First-principles data

Crystal & Symmetry & System & Theory & Remark & Result \\
\hline
orthorhombic AgPS & Pnma & - & HSE06 + SOC & - & intrinsic electron or hole concentration at 600 K 1.6e+16 cm⁻³; intrinsic electron or hole concentration at 900 K 5e+17 cm⁻³ \\
orthorhombic Zn$_{2}$(SeO$_{3}$)F$_{2}$ & Pnma & - & r²SCAN & - & centroid of the Zn-projected phonon DOS 177 1/cm; centroid of the Se-projected phonon DOS 265 1/cm; centroid of the O-projected phonon DOS 446 1/cm; centroid of the F-projected phonon DOS 275 1/cm \\
Ba2Sn & Pnma & at 600 K & r²SCAN & - & phonon frequency below which 50% of the heat is carried 25 1/cm; phonon frequency below which 90% of the heat is carried 78 1/cm \\
monoclinic Y$_{2}$WO$_{6}$ & - & at 300 kelvin & r²SCAN & - & median phonon mean free path for heat conduction 42 nm; thermal-conductivity-weighted median phonon group velocity 3.1 km/s; median lifetime of heat-carrying phonons 12 ps \\
BeAs2 & C2/c & - & r²SCAN & without LO-TO splitting & maximum zone-center phonon frequency (no LO-TO splitting) 599 1/cm \\
1T-PtSe$_{2}$ & P$\bar{3}$m1 & hole transport & HSE06 + SOC & - & maximum power factor per unit relaxation time (PF/τ) at 300 K 4.4 ×10¹⁰ W/(m K² s); maximum power factor per unit relaxation time (PF/τ) at 600 K 16 ×10¹⁰ W/(m K² s); maximum power factor per unit relaxation time (PF/τ) at 900 K 31 ×10¹⁰ W/(m K² s) \\
BaAgAs & P63/mmc & As 3d core level, reference: arsenic, in space group 166 & r²SCAN & - & electron binding energy with the valence band edge E$_{v}$ taken as zero 40.31 eV; core-level shift (CLS) -1.39 eV; core-level binding energy shift due to initial-state effects -1.54 eV; screening contribution to the core-level shift 0.15 eV \\
rhombohedral Cu$_{2}$Cr$_{3}$SnS$_{8}$ & R$\bar{3}$m & at 600 kelvin & r²SCAN & metallic, and in good metals electrons carry most of the heat; the lattice part leaves out scattering by electrons, so may be too high & κ$_{L}$ 5.7 W m-1 K-1; lattice contribution to thermal conductivity in the isotopically pure limit 5.8 W m-1 K-1; κ$_{L}$ at 100 nm grain size 2.9 W m-1 K-1; lattice contribution to the thermal diffusivity 2.6 mm²/s; C$_{V}$ per unit volume 2.24 MJ/(m³ K); anharmonic phonon line width in % of frequency (heat-capacity-weighted average) 2.5 \\
hcp Ag & - & - & r²SCAN & - & most intense Raman peak 66 1/cm \\
AgNi2RuO6 & R3 & - & r2SCAN+U and HSE06 & - & band center of the strongest IR absorption 457 1/cm; integrated intensity of the strongest infrared absorption band 2825 km/mol; IR intensity summed over all modes 11356 km/mol; highest longitudinal-optic (LO) polar mode frequency 631 1/cm \\
orthorhombic CaAgSb & Pnma & at 300 kelvin & r²SCAN & - & frequency at 50% cumulative lattice thermal conductivity for 100 nm grains 38 1/cm; frequency at 90% cumulative lattice thermal conductivity for 100 nm grains 169 1/cm \\
tetragonal Nd$_{2}$O$_{2}$Te & I4/mmm & - & r²SCAN & 4f levels left out & E$_{hull}$ 0.0 meV/atom; ρ$_{calc}$ 6.97 g/cm3; formation energy with SOC -3.160 eV per atom \\
orthorhombic BaCuO$_{2}$ & Cmcm & at 600 kelvin & r²SCAN & - & median phonon mean free path for heat conduction 17 nm; thermal-conductivity-weighted median phonon group velocity 2.5 km/s; median lifetime of heat-carrying phonons 6.9 ps \\
monoclinic Ba$_{2}$Hf$_{3}$Se$_{8}$ & C2/m & - & r2SCAN+rVV10 & without LO-TO splitting & maximum zone-center phonon frequency (no LO-TO splitting) 215 1/cm \\
rhombohedral SrAl$_{2}$As$_{2}$O$_{7}$ & R32 & - & r²SCAN & - & theoretical energy gap 4.78 eV \\
tetragonal BaPtGe$_{3}$ & I4mm & - & r²SCAN & - & root-mean-square displacement of barium along the c axis at 298 K 0.084 Å; rms displacement of Ba perpendicular to c at 298 K 0.085 Å; root-mean-square displacement of platinum along the c axis at 298 K 0.076 Å; rms displacement of Pt perpendicular to c at 298 K 0.076 Å; root-mean-square displacement of germanium along the c axis at 298 K 0.082 Å; rms displacement of Ge perpendicular to c at 298 K 0.090 Å \\
cubic FeSe$_{2}$ & Pa$\bar{3}$ & - & r²SCAN & - & specific heat capacity at constant volume c$_{V}$ (T = 298 K) 0.317 kJ/(kg K) \\
rhombohedral CdGaSbSe & R3m & - & r2SCAN+rVV10 & without LO-TO splitting & maximum zone-center phonon frequency (no LO-TO splitting) 227 1/cm \\
orthorhombic YAsS & Pnma & - & r2SCAN + SOC & The undoped crystal's own electrons and holes change the coefficient by 10 μV/K or more up to 10¹⁹ per cm³ at 300 K, up to 10¹⁹ at 600 K and up to 10²⁰ at 900 K, and the second set's often at heavier doping and lower temperature too. Those values, of which some even have their sign reversed, hang on the gap, and on giving electrons and holes the same relaxation time. r2SCAN usually makes a gap too narrow. HSE06 gives these bands a gap of 0.09 eV & σ$_{a}$/τ (undoped, 300 K) 0.040 ×10¹⁸ per Ω m s; σ$_{a}$/τ (undoped, 600 K) 0.16 ×10¹⁸ per Ω m s; σ$_{a}$/τ (undoped, 900 K) 0.36 ×10¹⁸ per Ω m s; σ$_{b}$/τ (undoped, 300 K) 5.2 ×10¹⁸ per Ω m s; σ$_{b}$/τ (undoped, 600 K) 20 ×10¹⁸ per Ω m s; σ$_{b}$/τ (undoped, 900 K) 37 ×10¹⁸ per Ω m s \\
monoclinic ordered Hf$_{0.5}$Zr$_{0.5}$O$_{2}$ & P2$_{1}$/c & hole transport & HSE06 + SOC & - & Seebeck coefficient α for a doping density of 1e+18/cm³ at 300 K 575 uV/K; Seebeck coefficient α for a doping density of 1e+19/cm³ at 300 K 378 uV/K; Seebeck coefficient α for a doping density of 1e+20/cm³ at 300 K 189 uV/K; Seebeck coefficient α for a doping density of 1e+21/cm³ at 300 K 55 uV/K \\
monoclinic FeTh$_{2}$S$_{5}$ & C2/c & at 600 kelvin & r²SCAN & - & lattice thermal conductivity along the a axis within a single 100 nm grain 0.98 W m-1 K-1; κ$_{L}$ along b in a single 100 nm grain 0.79 W m-1 K-1; lattice thermal conductivity along the c axis within a single 100 nm grain 1.0 W m-1 K-1 \\
matlockite-type BaHBr & - & hole transport & r2SCAN + SOC & - & Seebeck coefficient α for a doping density of 1e+18/cm³ at 600 K 632 uV/K; Seebeck coefficient α for a doping density of 1e+19/cm³ at 600 K 435 uV/K; Seebeck coefficient α for a doping density of 1e+20/cm³ at 600 K 244 uV/K; Seebeck coefficient α for a doping density of 1e+21/cm³ at 600 K 101 uV/K \\
FeCr2SeS3 & Cm & at 600 K & r²SCAN & - & phonon frequency below which 50% of the heat is carried 60 1/cm; phonon frequency below which 90% of the heat is carried 158 1/cm \\
orthorhombic CuAlTeSe & I2$_{1}$2$_{1}$2$_{1}$ & at 600 kelvin & r²SCAN & - & lattice thermal conductivity along the a axis within a single 100 nm grain 1.4 W m-1 K-1; κ$_{L}$ along b in a single 100 nm grain 1.4 W m-1 K-1; lattice thermal conductivity along the c axis within a single 100 nm grain 1.3 W m-1 K-1 \\